Computed values

## the gas-phase addition MoO2F2 + HCl → MoO(OH)ClF2
transition-state theory with Eckart tunneling on r2SCAN-D4//ωB97X-D3(BJ) results
remark: not checked against measurements; part of the path wasn't followed, so the barrier may be higher; may be far slower at low pressure
log10 of the rate constant in cm³ molecule⁻¹ s⁻¹ (100 °C, high-pressure limit): -18.2
log10 of the rate constant in cm³ molecule⁻¹ s⁻¹ (200 °C, high-pressure limit): -17.2
log10 of the rate constant in cm³ molecule⁻¹ s⁻¹ (300 °C, high-pressure limit): -16.5
log10 of the rate constant in cm³ molecule⁻¹ s⁻¹ (400 °C, high-pressure limit): -16.0

## reaction Zn(CH₃)₂(g) + SiH₃N(CH₃)₂(g) → Zn(N(CH₃)₂)(CH₃)(g) + SiH₃CH₃(g) (ligand exchange)
transition-state theory with Eckart tunneling on CCSD(T)//ωB97X-D3(BJ) results
remark: not checked against measurements; its basis overbinds saddles with such heavy atoms, so the barrier is probably too low
log10 of the rate constant in cm³ molecule⁻¹ s⁻¹ (100 °C, high-pressure limit): -25.3
log10 of the rate constant in cm³ molecule⁻¹ s⁻¹ (200 °C, high-pressure limit): -23.2
log10 of the rate constant in cm³ molecule⁻¹ s⁻¹ (300 °C, high-pressure limit): -21.7
log10 of the rate constant in cm³ molecule⁻¹ s⁻¹ (400 °C, high-pressure limit): -20.7

## protonolysis reaction SiH₃N(CH₃)₂(g) + N₂H₄(g) → SiH₃NHNH₂(g) + HN(CH₃)₂(g)
transition-state theory with Eckart tunneling on CCSD(T)//ωB97X-D3(BJ) results
remark: the same calculation in ωB97M-V missed its lab check on rates
log10 of the rate constant in cm³ molecule⁻¹ s⁻¹ (100 °C, high-pressure limit): -28.3
log10 of the rate constant in cm³ molecule⁻¹ s⁻¹ (200 °C, high-pressure limit): -25.6
log10 of the rate constant in cm³ molecule⁻¹ s⁻¹ (300 °C, high-pressure limit): -23.7
log10 of the rate constant in cm³ molecule⁻¹ s⁻¹ (400 °C, high-pressure limit): -22.4

## protonolysis reaction ZrCl₄(g) + CH₃OH(g) → Zr(CH₃O)Cl₃(g) + HCl(g)
transition-state theory with Eckart tunneling on r2SCAN-D4//ωB97X-D3(BJ) results
remark: the same calculation in ωB97M-V missed its lab check on rates
log10 of the rate constant in cm³ molecule⁻¹ s⁻¹ (100 °C, high-pressure limit): -13.0
log10 of the rate constant in cm³ molecule⁻¹ s⁻¹ (200 °C, high-pressure limit): -13.2
log10 of the rate constant in cm³ molecule⁻¹ s⁻¹ (300 °C, high-pressure limit): -13.2
log10 of the rate constant in cm³ molecule⁻¹ s⁻¹ (400 °C, high-pressure limit): -13.3

## protonolysis reaction MoF₆(g) + N₂H₄(g) → Mo(NH₂NH)F₅(g) + HF(g)
transition-state theory with Eckart tunneling on PW6B95-D3(BJ)//ωB97X-D3(BJ) results
remark: the same calculation in ωB97M-V missed its lab check on rates
log10 of the rate constant in cm³ molecule⁻¹ s⁻¹ (100 °C, high-pressure limit): -17.6
log10 of the rate constant in cm³ molecule⁻¹ s⁻¹ (200 °C, high-pressure limit): -16.8
log10 of the rate constant in cm³ molecule⁻¹ s⁻¹ (300 °C, high-pressure limit): -16.3
log10 of the rate constant in cm³ molecule⁻¹ s⁻¹ (400 °C, high-pressure limit): -15.9

## gas-phase protolysis MoOCl4 + HN(CH3)2 → MoO(N(CH3)2)Cl3 + HCl
transition-state theory with Eckart tunneling on ωB97M-V//ωB97X-D3(BJ) results
remark: this method missed its lab check on rates
log10 of the rate constant in cm³ molecule⁻¹ s⁻¹ (100 °C, high-pressure limit): -18.5
log10 of the rate constant in cm³ molecule⁻¹ s⁻¹ (200 °C, high-pressure limit): -17.7
log10 of the rate constant in cm³ molecule⁻¹ s⁻¹ (300 °C, high-pressure limit): -17.1
log10 of the rate constant in cm³ molecule⁻¹ s⁻¹ (400 °C, high-pressure limit): -16.7

## gas-phase reaction NH3 + Si(OCH3)(OSiH3)3 → Si(OH)(OSiH3)3 + CH3NH2, second reactant: a molecular model of a methoxy group; surface modeled: silica
transition-state theory with Eckart tunneling on PBE0-D3(BJ)//ωB97X-D3(BJ) results
remark: not checked against measurements
log10 of the rate constant in cm³ molecule⁻¹ s⁻¹ (100 °C, high-pressure limit): -54.3
log10 of the rate constant in cm³ molecule⁻¹ s⁻¹ (200 °C, high-pressure limit): -45.7
log10 of the rate constant in cm³ molecule⁻¹ s⁻¹ (300 °C, high-pressure limit): -40.1
log10 of the rate constant in cm³ molecule⁻¹ s⁻¹ (400 °C, high-pressure limit): -36.1

## gas-phase reaction SiCl3(CH2CH2CH3) + cyclo[OSiH2OSiH2OSiH2] → SiCl2(CH2CH2CH3)(OSiH2OSiH2OSiH2Cl), second reactant: a molecular model of a siloxane ring of three Si; surface modeled: silica
transition-state theory with Eckart tunneling on PW6B95-D3(BJ)//ωB97X-D3(BJ) results
remark: not checked against measurements; part of the path wasn't followed, so the barrier may be higher
log10 of the rate constant in cm³ molecule⁻¹ s⁻¹ (100 °C, high-pressure limit): -31.4
log10 of the rate constant in cm³ molecule⁻¹ s⁻¹ (200 °C, high-pressure limit): -28.1
log10 of the rate constant in cm³ molecule⁻¹ s⁻¹ (300 °C, high-pressure limit): -25.8
log10 of the rate constant in cm³ molecule⁻¹ s⁻¹ (400 °C, high-pressure limit): -24.2

## gas-phase addition reaction of OsO₄ with H₂O giving OsO₃(OH)₂
transition-state theory with Eckart tunneling on PW6B95-D3(BJ)//ωB97X-D3(BJ) results
remark: not checked against measurements; may be far slower at low pressure
log10 of the rate constant in cm³ molecule⁻¹ s⁻¹ (100 °C, high-pressure limit): -28.8
log10 of the rate constant in cm³ molecule⁻¹ s⁻¹ (200 °C, high-pressure limit): -25.4
log10 of the rate constant in cm³ molecule⁻¹ s⁻¹ (300 °C, high-pressure limit): -23.2
log10 of the rate constant in cm³ molecule⁻¹ s⁻¹ (400 °C, high-pressure limit): -21.6

## gas-phase oxidative addition MoCp(CO)(NO) + CH4 → MoH(CH3)Cp(CO)(NO)
transition-state theory with Eckart tunneling on ωB97M-V//ωB97X-D3(BJ) (ωB97X-V for some structures) results
remark: this method missed its lab check on rates; may be far slower at low pressure
log10 of the rate constant in cm³ molecule⁻¹ s⁻¹ (100 °C, high-pressure limit): -13.7
log10 of the rate constant in cm³ molecule⁻¹ s⁻¹ (200 °C, high-pressure limit): -13.5
log10 of the rate constant in cm³ molecule⁻¹ s⁻¹ (300 °C, high-pressure limit): -13.4
log10 of the rate constant in cm³ molecule⁻¹ s⁻¹ (400 °C, high-pressure limit): -13.3

## gas-phase protolysis ScCp3 + HCOOH → Sc(HCOO)Cp2 + CpH
transition-state theory with Eckart tunneling on PBE0-D3(BJ)//ωB97X-D3(BJ) results
remark: the same calculation in ωB97M-V missed its lab check on rates; overstated, as the saddle lies below the reactants
log10 of the rate constant in cm³ molecule⁻¹ s⁻¹ (100 °C, high-pressure limit): -9.4
log10 of the rate constant in cm³ molecule⁻¹ s⁻¹ (200 °C, high-pressure limit): -9.4
log10 of the rate constant in cm³ molecule⁻¹ s⁻¹ (300 °C, high-pressure limit): -9.6
log10 of the rate constant in cm³ molecule⁻¹ s⁻¹ (400 °C, high-pressure limit): -9.9

## insertion reaction SiHCl₃ + SiH₂ → SiH₂ClSiHCl₂ in the gas phase
transition-state theory with Eckart tunneling on ωB97M-V//ωB97X-D3(BJ) results
remark: this method missed its lab check on rates; overstated, as the saddle lies below the reactants; may be far slower at low pressure
log10 of the rate constant in cm³ molecule⁻¹ s⁻¹ (100 °C, high-pressure limit): -11.7
log10 of the rate constant in cm³ molecule⁻¹ s⁻¹ (200 °C, high-pressure limit): -12.1
log10 of the rate constant in cm³ molecule⁻¹ s⁻¹ (300 °C, high-pressure limit): -12.3
log10 of the rate constant in cm³ molecule⁻¹ s⁻¹ (400 °C, high-pressure limit): -12.4

## gas-phase oxidative addition of NH₃ to Ru(CO)₃ to form RuH(NH₂)(CO)₃
transition-state theory with Eckart tunneling on PBE0-D3(BJ)//ωB97X-D3(BJ) results
remark: the same calculation in ωB97M-V missed its lab check on rates; overstated, as the saddle lies below the reactants; may be far slower at low pressure
log10 of the rate constant in cm³ molecule⁻¹ s⁻¹ (100 °C, high-pressure limit): -10.4
log10 of the rate constant in cm³ molecule⁻¹ s⁻¹ (200 °C, high-pressure limit): -11.1
log10 of the rate constant in cm³ molecule⁻¹ s⁻¹ (300 °C, high-pressure limit): -11.6
log10 of the rate constant in cm³ molecule⁻¹ s⁻¹ (400 °C, high-pressure limit): -11.8

## gas-phase oxidative addition of SiH₂Cl₂ to Ni(CO)₃ to form Ni(SiH₂Cl)Cl(CO)₃
transition-state theory with Eckart tunneling on PBE0-D3(BJ)//ωB97X-D3(BJ) results
remark: the same calculation in ωB97M-V missed its lab check on rates; may be far slower at low pressure
log10 of the rate constant in cm³ molecule⁻¹ s⁻¹ (100 °C, high-pressure limit): -29.1
log10 of the rate constant in cm³ molecule⁻¹ s⁻¹ (200 °C, high-pressure limit): -26.1
log10 of the rate constant in cm³ molecule⁻¹ s⁻¹ (300 °C, high-pressure limit): -24.1
log10 of the rate constant in cm³ molecule⁻¹ s⁻¹ (400 °C, high-pressure limit): -22.7

## gas-phase reaction Si(CH3)2(N(CH3)2)2 + SiCl(OSiH3)3 → SiCl(CH3)2(N(CH3)2) + Si(OSiH3)3(N(CH3)2), second reactant: a molecular model of a chloride; surface modeled: silica
transition-state theory with Eckart tunneling on r2SCAN-D4//ωB97X-D3(BJ) results
remark: not checked against measurements; part of the path wasn't followed, so the barrier may be higher
log10 of the rate constant in cm³ molecule⁻¹ s⁻¹ (100 °C, high-pressure limit): -32.2
log10 of the rate constant in cm³ molecule⁻¹ s⁻¹ (200 °C, high-pressure limit): -29.2
log10 of the rate constant in cm³ molecule⁻¹ s⁻¹ (300 °C, high-pressure limit): -27.3
log10 of the rate constant in cm³ molecule⁻¹ s⁻¹ (400 °C, high-pressure limit): -25.8

## gas-phase addition reaction of VOCl₃ with H₂O giving V(OH)₂Cl₃
transition-state theory with Eckart tunneling on ωB97M-V//ωB97X-D3(BJ) results
remark: not checked against measurements; may be far slower at low pressure
log10 of the rate constant in cm³ molecule⁻¹ s⁻¹ (100 °C, high-pressure limit): -33.2
log10 of the rate constant in cm³ molecule⁻¹ s⁻¹ (200 °C, high-pressure limit): -29.2
log10 of the rate constant in cm³ molecule⁻¹ s⁻¹ (300 °C, high-pressure limit): -26.4
log10 of the rate constant in cm³ molecule⁻¹ s⁻¹ (400 °C, high-pressure limit): -24.5

## homogeneous gas reaction WOF₄ + H → WOF₃ + HF (abstraction by H)
transition-state theory with Eckart tunneling on r2SCAN-D4//ωB97X-D3(BJ) results
remark: not checked against measurements; strong spin-orbit coupling is left out
log10 of the rate constant in cm³ molecule⁻¹ s⁻¹ (100 °C, high-pressure limit): -15.1
log10 of the rate constant in cm³ molecule⁻¹ s⁻¹ (200 °C, high-pressure limit): -14.3
log10 of the rate constant in cm³ molecule⁻¹ s⁻¹ (300 °C, high-pressure limit): -13.7
log10 of the rate constant in cm³ molecule⁻¹ s⁻¹ (400 °C, high-pressure limit): -13.1

## SnCl₂ + Si₂H₆ → Sn(SiH₃)Cl + SiH₃Cl (silylation, gas phase)
transition-state theory with Eckart tunneling on ωB97M-V//ωB97X-D3(BJ) results
remark: not checked against measurements
log10 of the rate constant in cm³ molecule⁻¹ s⁻¹ (100 °C, high-pressure limit): -31.1
log10 of the rate constant in cm³ molecule⁻¹ s⁻¹ (200 °C, high-pressure limit): -27.6
log10 of the rate constant in cm³ molecule⁻¹ s⁻¹ (300 °C, high-pressure limit): -25.2
log10 of the rate constant in cm³ molecule⁻¹ s⁻¹ (400 °C, high-pressure limit): -23.6

## gas-phase abstraction Co(tmeda)Cl2 + H → Co(CH3N(CH3)CH2CHN(CH3)CH3)Cl2 + H2, tmeda: tetramethylethylenediamine
transition-state theory with Eckart tunneling on PBE0-D3(BJ)//ωB97X-D3(BJ) results
remark: not checked against measurements; spin-contaminated; part of the path wasn't followed, so the barrier may be higher
log10 of the rate constant in cm³ molecule⁻¹ s⁻¹ (100 °C, high-pressure limit): -13.0
log10 of the rate constant in cm³ molecule⁻¹ s⁻¹ (200 °C, high-pressure limit): -12.6
log10 of the rate constant in cm³ molecule⁻¹ s⁻¹ (300 °C, high-pressure limit): -12.2
log10 of the rate constant in cm³ molecule⁻¹ s⁻¹ (400 °C, high-pressure limit): -12.0

## gas-phase oxidative addition of N₂H₄ to RhCl(PF₃)₂ to form Rh(NH₂)₂Cl(PF₃)₂
transition-state theory with Eckart tunneling on r2SCAN-D4//ωB97X-D3(BJ) results
remark: the same calculation in ωB97M-V missed its lab check on rates; spin-contaminated; needs a change of spin, so may be far slower; may be far slower at low pressure; the pair may be trapped as a complex
log10 of the rate constant in cm³ molecule⁻¹ s⁻¹ (100 °C, singlet path, high-pressure limit): -16.5
log10 of the rate constant in cm³ molecule⁻¹ s⁻¹ (200 °C, singlet path, high-pressure limit): -16.1
log10 of the rate constant in cm³ molecule⁻¹ s⁻¹ (300 °C, singlet path, high-pressure limit): -15.8
log10 of the rate constant in cm³ molecule⁻¹ s⁻¹ (400 °C, singlet path, high-pressure limit): -15.6

## the gas-phase silylation SiH(CH3)3 + SiH4 → CH3Si(CH3)2SiH3 + H2
transition-state theory with Eckart tunneling on r2SCAN-D4//ωB97X-D3(BJ) results
remark: not checked against measurements
log10 of the rate constant in cm³ molecule⁻¹ s⁻¹ (100 °C, high-pressure limit): -51.4
log10 of the rate constant in cm³ molecule⁻¹ s⁻¹ (200 °C, high-pressure limit): -43.2
log10 of the rate constant in cm³ molecule⁻¹ s⁻¹ (300 °C, high-pressure limit): -37.8
log10 of the rate constant in cm³ molecule⁻¹ s⁻¹ (400 °C, high-pressure limit): -33.9

## the gas-phase protolysis IrF6 + HI → IrF5I + HF
transition-state theory with Eckart tunneling on ωB97M-V//ωB97X-D3(BJ) results
remark: this method missed its lab check on rates; overstated, as the saddle lies below the reactants; strong spin-orbit coupling is left out
log10 of the rate constant in cm³ molecule⁻¹ s⁻¹ (100 °C, high-pressure limit): -11.6
log10 of the rate constant in cm³ molecule⁻¹ s⁻¹ (200 °C, high-pressure limit): -11.5
log10 of the rate constant in cm³ molecule⁻¹ s⁻¹ (300 °C, high-pressure limit): -11.5
log10 of the rate constant in cm³ molecule⁻¹ s⁻¹ (400 °C, high-pressure limit): -11.4

## ligand redistribution CrO₂Cl₂(g) + AlH₃(g) → CrH(O)₂Cl(g) + AlH₂Cl(g)
transition-state theory with Eckart tunneling on PBE0-D3(BJ)//ωB97X-D3(BJ) results
remark: not checked against measurements; overstated, as the saddle lies below the reactants; the pair may be trapped as a complex
log10 of the rate constant in cm³ molecule⁻¹ s⁻¹ (100 °C, high-pressure limit): -10.7
log10 of the rate constant in cm³ molecule⁻¹ s⁻¹ (200 °C, high-pressure limit): -11.2
log10 of the rate constant in cm³ molecule⁻¹ s⁻¹ (300 °C, high-pressure limit): -11.4
log10 of the rate constant in cm³ molecule⁻¹ s⁻¹ (400 °C, high-pressure limit): -11.6

## the gas-phase reaction Mo(MeCp)(CO)(NO) + B(OH)(OSiH3)2 → MoH(OB(OSiH3)2)(MeCp)(CO)(NO), second reactant: a molecular model of boron's hydroxyl; surface modeled: silica
transition-state theory with Eckart tunneling on PBE0-D3(BJ)//ωB97X-D3(BJ) results
remark: not checked against measurements
log10 of the rate constant in cm³ molecule⁻¹ s⁻¹ (100 °C, high-pressure limit): -13.9
log10 of the rate constant in cm³ molecule⁻¹ s⁻¹ (200 °C, high-pressure limit): -14.4
log10 of the rate constant in cm³ molecule⁻¹ s⁻¹ (300 °C, high-pressure limit): -14.7
log10 of the rate constant in cm³ molecule⁻¹ s⁻¹ (400 °C, high-pressure limit): -14.9

## insertion reaction RhH(CO)₄ + SiH₂ → Rh(SiH₃)(CO)₄ in the gas phase
transition-state theory with Eckart tunneling on ωB97M-V//ωB97X-D3(BJ) results
remark: this method missed its lab check on rates; a lower saddle may exist; overstated, as the saddle lies below the reactants; may be far slower at low pressure
log10 of the rate constant in cm³ molecule⁻¹ s⁻¹ (100 °C, high-pressure limit): -9.4
log10 of the rate constant in cm³ molecule⁻¹ s⁻¹ (200 °C, high-pressure limit): -9.6
log10 of the rate constant in cm³ molecule⁻¹ s⁻¹ (300 °C, high-pressure limit): -10.1
log10 of the rate constant in cm³ molecule⁻¹ s⁻¹ (400 °C, high-pressure limit): -10.5

## gas-phase reaction HfI4 + cyclo[OSiH2OSiH2] → Hf(OSiH2OSiH2I)I3, second reactant: a molecular model of a siloxane ring of two Si; surface modeled: silica
transition-state theory with Eckart tunneling on r2SCAN-D4//ωB97X-D3(BJ) results
remark: not checked against measurements; overstated, as the saddle lies below the reactants
log10 of the rate constant in cm³ molecule⁻¹ s⁻¹ (100 °C, high-pressure limit): -9.9
log10 of the rate constant in cm³ molecule⁻¹ s⁻¹ (200 °C, high-pressure limit): -10.5
log10 of the rate constant in cm³ molecule⁻¹ s⁻¹ (300 °C, high-pressure limit): -11.1
log10 of the rate constant in cm³ molecule⁻¹ s⁻¹ (400 °C, high-pressure limit): -11.5

## the gas-phase silylation ScBr3 + Si2H6 → Sc(SiH3)Br2 + SiH3Br
transition-state theory with Eckart tunneling on CCSD(T)//ωB97X-D3(BJ) results
remark: not checked against measurements; its basis overbinds saddles with such heavy atoms, so the barrier is probably too low
log10 of the rate constant in cm³ molecule⁻¹ s⁻¹ (100 °C, high-pressure limit): -28.5
log10 of the rate constant in cm³ molecule⁻¹ s⁻¹ (200 °C, high-pressure limit): -25.3
log10 of the rate constant in cm³ molecule⁻¹ s⁻¹ (300 °C, high-pressure limit): -23.4
log10 of the rate constant in cm³ molecule⁻¹ s⁻¹ (400 °C, high-pressure limit): -22.0

## ligand redistribution MoO₂Br₂(g) + Si₂H₆(g) → MoH(O)₂Br(g) + SiH₃SiH₂Br(g)
transition-state theory with Eckart tunneling on CCSD(T)//ωB97X-D3(BJ) results
remark: not checked against measurements; its basis overbinds saddles with such heavy atoms, so the barrier is probably too low
log10 of the rate constant in cm³ molecule⁻¹ s⁻¹ (100 °C, high-pressure limit): -30.0
log10 of the rate constant in cm³ molecule⁻¹ s⁻¹ (200 °C, high-pressure limit): -26.7
log10 of the rate constant in cm³ molecule⁻¹ s⁻¹ (300 °C, high-pressure limit): -24.5
log10 of the rate constant in cm³ molecule⁻¹ s⁻¹ (400 °C, high-pressure limit): -23.0

## protonolysis reaction AlH(CH₃)₂(g) + HI(g) → AlH(CH₃)I(g) + CH₄(g)
transition-state theory with Eckart tunneling on PW6B95-D3(BJ)//ωB97X-D3(BJ) results
remark: the same calculation in ωB97M-V missed its lab check on rates
log10 of the rate constant in cm³ molecule⁻¹ s⁻¹ (100 °C, high-pressure limit): -13.7
log10 of the rate constant in cm³ molecule⁻¹ s⁻¹ (200 °C, high-pressure limit): -13.5
log10 of the rate constant in cm³ molecule⁻¹ s⁻¹ (300 °C, high-pressure limit): -13.3
log10 of the rate constant in cm³ molecule⁻¹ s⁻¹ (400 °C, high-pressure limit): -13.2

## gas-phase insertion NbH3Cp2 + SiH2 → NbH2(SiH3)Cp2
transition-state theory with Eckart tunneling on r2SCAN-D4//ωB97X-D3(BJ) results
remark: the same calculation in ωB97M-V missed its lab check on rates; in ωB97M-V at 300 °C it's limited by collisions, so only an upper bound; overstated, as the saddle lies below the reactants; may be far slower at low pressure
log10 of the rate constant in cm³ molecule⁻¹ s⁻¹ (100 °C, high-pressure limit): -9.4
log10 of the rate constant in cm³ molecule⁻¹ s⁻¹ (200 °C, high-pressure limit): -9.3
log10 of the rate constant in cm³ molecule⁻¹ s⁻¹ (300 °C, high-pressure limit): -9.3
log10 of the rate constant in cm³ molecule⁻¹ s⁻¹ (400 °C, high-pressure limit): -9.2

## the gas-phase reaction Si(CH3)3(NHSi(CH3)3) + SiH(NH2)3 → SiH(CH3)3 + Si(CH3)3(NHSi(NH2)3), second reactant: a molecular model of a hydride on nitride; surface modeled: silicon nitride
transition-state theory with Eckart tunneling on r2SCAN-D4//ωB97X-D3(BJ) results
remark: not checked against measurements
log10 of the rate constant in cm³ molecule⁻¹ s⁻¹ (100 °C, high-pressure limit): -36.2
log10 of the rate constant in cm³ molecule⁻¹ s⁻¹ (200 °C, high-pressure limit): -32.2
log10 of the rate constant in cm³ molecule⁻¹ s⁻¹ (300 °C, high-pressure limit): -29.7
log10 of the rate constant in cm³ molecule⁻¹ s⁻¹ (400 °C, high-pressure limit): -27.8

## abstraction reaction SnCl₄ + SiH₃ → SnCl₃ + SiH₃Cl in the gas phase
transition-state theory with Eckart tunneling on CCSD(T)//ωB97X-D3(BJ) results
remark: this method's rates of abstraction were about tenfold off measurements; overstated, as the saddle lies below the reactants; its basis overbinds saddles with such heavy atoms, so the barrier is probably too low
log10 of the rate constant in cm³ molecule⁻¹ s⁻¹ (100 °C, high-pressure limit): -15.7
log10 of the rate constant in cm³ molecule⁻¹ s⁻¹ (200 °C, high-pressure limit): -15.1
log10 of the rate constant in cm³ molecule⁻¹ s⁻¹ (300 °C, high-pressure limit): -14.7
log10 of the rate constant in cm³ molecule⁻¹ s⁻¹ (400 °C, high-pressure limit): -14.4